Calculated properties

Task: estimate the r²SCAN result for Fe2Ni3 [C2/m, monoclinic].
Answer: atomic volume 11.1 Å3/atom

Task: estimate the r²SCAN result for LaB2C [Pbam, orthorhombic].
Answer: atomic volume 12.3 Å3/atom

Task: estimate the r²SCAN+U+rVV10 result for FeRhI6 [P-31m, trigonal].
Answer: atomic volume 34.8 Å3/atom

Q: What does r²SCAN give for CrAu6Al2 [Fmmm, orthorhombic]?
A: The atomic volume is 16.5 Å3/atom.